Calculated properties

r2SCAN run on AuCu3Y2 (Imm2, #44) finished: plasma frequency = 4.03 eV, rms Fermi velocity = 4.96 ×10⁵ m/s, resistivity times mean free path = 15.9 ×10⁻¹⁶ Ω m², lowest plasma frequency = 3.42 eV, highest plasma frequency = 4.38 eV, resistivity times mean free path along best axis = 14.2 ×10⁻¹⁶ Ω m²
r2SCAN run on NTi2VZn (P4/mmm, #123) finished: plasma frequency = 1.14 eV, rms Fermi velocity = 1.64 ×10⁵ m/s, resistivity times mean free path = 65.7 ×10⁻¹⁶ Ω m², lowest plasma frequency = 1.11 eV, highest plasma frequency = 1.21 eV, resistivity times mean free path along best axis = 56.7 ×10⁻¹⁶ Ω m²
r²SCAN+rVV10 run on Ca4ScSe5 (I4/mmm, #139) finished: plasma frequency = 2.20 eV, rms Fermi velocity = 4.57 ×10⁵ m/s, resistivity times mean free path = 48.4 ×10⁻¹⁶ Ω m², lowest plasma frequency = 0.78 eV, highest plasma frequency = 2.63 eV, resistivity times mean free path along best axis = 34.2 ×10⁻¹⁶ Ω m²
r2SCAN run on BaCrN3 (P21/m, #11) finished: plasma frequency = 1.23 eV, rms Fermi velocity = 2.80 ×10⁵ m/s, resistivity times mean free path = 97.4 ×10⁻¹⁶ Ω m², lowest plasma frequency = 0.81 eV, highest plasma frequency = 1.61 eV, resistivity times mean free path along best axis = 60.0 ×10⁻¹⁶ Ω m²
r2SCAN run on Ag5GaPd6 (Immm, #71) finished: plasma frequency = 5.36 eV, rms Fermi velocity = 8.73 ×10⁵ m/s, resistivity times mean free path = 15.6 ×10⁻¹⁶ Ω m², lowest plasma frequency = 5.18 eV, highest plasma frequency = 5.52 eV, resistivity times mean free path along best axis = 13.9 ×10⁻¹⁶ Ω m²
r2SCAN run on Mg4Pd5Sn (P4/mmm, #123) finished: plasma frequency = 6.35 eV, rms Fermi velocity = 8.38 ×10⁵ m/s, resistivity times mean free path = 10.6 ×10⁻¹⁶ Ω m², lowest plasma frequency = 5.87 eV, highest plasma frequency = 6.58 eV, resistivity times mean free path along best axis = 9.62 ×10⁻¹⁶ Ω m²
r2SCAN run on Al9MgNi2 (I41/amd, #141) finished: plasma frequency = 3.77 eV, rms Fermi velocity = 6.05 ×10⁵ m/s, resistivity times mean free path = 22.2 ×10⁻¹⁶ Ω m², lowest plasma frequency = 3.64 eV, highest plasma frequency = 3.83 eV, resistivity times mean free path along best axis = 21.6 ×10⁻¹⁶ Ω m²
r2SCAN run on SrRh2Sb2 (C2/m) finished: plasma frequency = 3.74 eV, rms Fermi velocity = 5.77 ×10⁵ m/s, resistivity times mean free path = 21.3 ×10⁻¹⁶ Ω m², lowest plasma frequency = 3.21 eV, highest plasma frequency = 4.11 eV, resistivity times mean free path along best axis = 19.0 ×10⁻¹⁶ Ω m²
r2SCAN run on Al4Cu2Zr (P21/m, #11) finished: plasma frequency = 2.71 eV, rms Fermi velocity = 5.25 ×10⁵ m/s, resistivity times mean free path = 37.4 ×10⁻¹⁶ Ω m², lowest plasma frequency = 2.43 eV, highest plasma frequency = 3.09 eV, resistivity times mean free path along best axis = 30.8 ×10⁻¹⁶ Ω m²
r2SCAN run on GeLaSn (Cmcm, #63) finished: plasma frequency = 4.01 eV, rms Fermi velocity = 6.03 ×10⁵ m/s, resistivity times mean free path = 20.7 ×10⁻¹⁶ Ω m², lowest plasma frequency = 1.42 eV, highest plasma frequency = 5.34 eV, resistivity times mean free path along best axis = 12.0 ×10⁻¹⁶ Ω m²
r2SCAN run on Cu8LaMg3 (R3m, #160) finished: plasma frequency = 3.68 eV, rms Fermi velocity = 3.58 ×10⁵ m/s, resistivity times mean free path = 14.8 ×10⁻¹⁶ Ω m², lowest plasma frequency = 3.14 eV, highest plasma frequency = 4.58 eV, resistivity times mean free path along best axis = 9.84 ×10⁻¹⁶ Ω m²
r2SCAN run on CaGeRh2Si (I4mm, #107) finished: plasma frequency = 4.52 eV, rms Fermi velocity = 7.03 ×10⁵ m/s, resistivity times mean free path = 17.5 ×10⁻¹⁶ Ω m², lowest plasma frequency = 4.02 eV, highest plasma frequency = 5.37 eV, resistivity times mean free path along best axis = 13.9 ×10⁻¹⁶ Ω m²
r²SCAN+rVV10 run on simple cubic Bi (Pm-3m) finished: plasma frequency = 11.85 eV, rms Fermi velocity = 18.6 ×10⁵ m/s, resistivity times mean free path = 6.63 ×10⁻¹⁶ Ω m²
r²SCAN+rVV10 run on Te6V2W (C2/m, #12) finished: plasma frequency = 0.64 eV, rms Fermi velocity = 1.89 ×10⁵ m/s, resistivity times mean free path = 242 ×10⁻¹⁶ Ω m², lowest plasma frequency = 0.34 eV, highest plasma frequency = 0.77 eV, resistivity times mean free path along best axis = 174 ×10⁻¹⁶ Ω m²
r2SCAN run on GaMgZr (I4/mmm, #139) finished: plasma frequency = 3.98 eV, rms Fermi velocity = 5.74 ×10⁵ m/s, resistivity times mean free path = 18.2 ×10⁻¹⁶ Ω m², lowest plasma frequency = 2.36 eV, highest plasma frequency = 4.58 eV, resistivity times mean free path along best axis = 13.8 ×10⁻¹⁶ Ω m²
r2SCAN run on B3Ca8N8 (C2/m, #12) finished: plasma frequency = 0.78 eV, rms Fermi velocity = 1.90 ×10⁵ m/s, resistivity times mean free path = 219 ×10⁻¹⁶ Ω m², lowest plasma frequency = 0.68 eV, highest plasma frequency = 0.88 eV, resistivity times mean free path along best axis = 143 ×10⁻¹⁶ Ω m²
r²SCAN+U run on Ba2NiO6Os (P-3m1, #164) finished: plasma frequency = 0.75 eV, rms Fermi velocity = 0.75 ×10⁵ m/s, resistivity times mean free path = 80.3 ×10⁻¹⁶ Ω m², lowest plasma frequency = 0.12 eV, highest plasma frequency = 0.92 eV, resistivity times mean free path along best axis = 54.4 ×10⁻¹⁶ Ω m²
r2SCAN run on Al7Au2Ba3 (R-3m, #166) finished: plasma frequency = 4.28 eV, rms Fermi velocity = 5.95 ×10⁵ m/s, resistivity times mean free path = 16.9 ×10⁻¹⁶ Ω m², lowest plasma frequency = 4.19 eV, highest plasma frequency = 4.33 eV, resistivity times mean free path along best axis = 16.8 ×10⁻¹⁶ Ω m²
r²SCAN+rVV10 run on Ag3Br2Cl2 (P-1) finished: plasma frequency = 2.22 eV, rms Fermi velocity = 4.04 ×10⁵ m/s, resistivity times mean free path = 40.5 ×10⁻¹⁶ Ω m², lowest plasma frequency = 0.33 eV, highest plasma frequency = 3.65 eV, resistivity times mean free path along best axis = 14.9 ×10⁻¹⁶ Ω m²
r2SCAN run on V (Fd-3m, #227) finished: plasma frequency = 3.00 eV, rms Fermi velocity = 1.61 ×10⁵ m/s, resistivity times mean free path = 12.0 ×10⁻¹⁶ Ω m²; vs experimental value: V (Im-3m): plasma energy = 5.29 eV (from infrared Drude fit, optical)
r2SCAN run on Ba4Pd4Si3 (C2/c, #15) finished: plasma frequency = 2.03 eV, rms Fermi velocity = 3.34 ×10⁵ m/s, resistivity times mean free path = 42.3 ×10⁻¹⁶ Ω m², lowest plasma frequency = 1.59 eV, highest plasma frequency = 2.46 eV, resistivity times mean free path along best axis = 31.0 ×10⁻¹⁶ Ω m²
r2SCAN run on Ca2AuSn2 (C2/m) finished: plasma frequency = 3.26 eV, rms Fermi velocity = 6.15 ×10⁵ m/s, resistivity times mean free path = 29.5 ×10⁻¹⁶ Ω m², lowest plasma frequency = 2.51 eV, highest plasma frequency = 3.99 eV, resistivity times mean free path along best axis = 20.1 ×10⁻¹⁶ Ω m²
r2SCAN run on Au4Cu2Zn (I4/mmm, #139) finished: plasma frequency = 6.51 eV, rms Fermi velocity = 10.2 ×10⁵ m/s, resistivity times mean free path = 12.9 ×10⁻¹⁶ Ω m², lowest plasma frequency = 5.82 eV, highest plasma frequency = 6.83 eV, resistivity times mean free path along best axis = 11.9 ×10⁻¹⁶ Ω m²
r2SCAN run on Al3Mg4 (P63/m, #176) finished: plasma frequency = 6.71 eV, rms Fermi velocity = 8.71 ×10⁵ m/s, resistivity times mean free path = 10.4 ×10⁻¹⁶ Ω m², lowest plasma frequency = 6.65 eV, highest plasma frequency = 6.83 eV, resistivity times mean free path along best axis = 9.74 ×10⁻¹⁶ Ω m²
r2SCAN run on Bi2GaGe2Pt7 (I4/mmm, #139) finished: plasma frequency = 4.56 eV, rms Fermi velocity = 5.58 ×10⁵ m/s, resistivity times mean free path = 14.9 ×10⁻¹⁶ Ω m², lowest plasma frequency = 2.92 eV, highest plasma frequency = 5.18 eV, resistivity times mean free path along best axis = 11.9 ×10⁻¹⁶ Ω m²
r2SCAN run on ScPdSn (P-62m) finished: plasma frequency = 3.53 eV, rms Fermi velocity = 3.99 ×10⁵ m/s, resistivity times mean free path = 16.7 ×10⁻¹⁶ Ω m², lowest plasma frequency = 2.86 eV, highest plasma frequency = 4.57 eV, resistivity times mean free path along best axis = 10.9 ×10⁻¹⁶ Ω m²
r2SCAN run on Co7Mg4Sb6 (Im-3m, #229) finished: plasma frequency = 1.62 eV, rms Fermi velocity = 2.60 ×10⁵ m/s, resistivity times mean free path = 51.5 ×10⁻¹⁶ Ω m², spin polarisation of current = 12 %
r2SCAN run on Au2CaGe2 (I4/mmm, #139) finished: plasma frequency = 5.84 eV, rms Fermi velocity = 9.80 ×10⁵ m/s, resistivity times mean free path = 14.4 ×10⁻¹⁶ Ω m², lowest plasma frequency = 5.24 eV, highest plasma frequency = 6.87 eV, resistivity times mean free path along best axis = 10.9 ×10⁻¹⁶ Ω m²
r²SCAN+rVV10 run on BaBiPd3 (Imma, #74) finished: plasma frequency = 2.97 eV, rms Fermi velocity = 4.00 ×10⁵ m/s, resistivity times mean free path = 24.9 ×10⁻¹⁶ Ω m², lowest plasma frequency = 2.70 eV, highest plasma frequency = 3.14 eV, resistivity times mean free path along best axis = 23.8 ×10⁻¹⁶ Ω m²
r2SCAN run on AlBa2GePt6 (C2/m, #12) finished: plasma frequency = 2.77 eV, rms Fermi velocity = 4.27 ×10⁵ m/s, resistivity times mean free path = 31.6 ×10⁻¹⁶ Ω m², lowest plasma frequency = 1.94 eV, highest plasma frequency = 3.24 eV, resistivity times mean free path along best axis = 25.0 ×10⁻¹⁶ Ω m²
r2SCAN run on ScRhPdAl (F-43m) finished: plasma frequency = 5.58 eV, rms Fermi velocity = 5.67 ×10⁵ m/s, resistivity times mean free path = 9.41 ×10⁻¹⁶ Ω m²
r²SCAN+rVV10 run on MoTe2 (C2/m, #12) finished: plasma frequency = 1.11 eV, rms Fermi velocity = 2.31 ×10⁵ m/s, resistivity times mean free path = 103 ×10⁻¹⁶ Ω m², lowest plasma frequency = 0.62 eV, highest plasma frequency = 1.33 eV, resistivity times mean free path along best axis = 69.1 ×10⁻¹⁶ Ω m²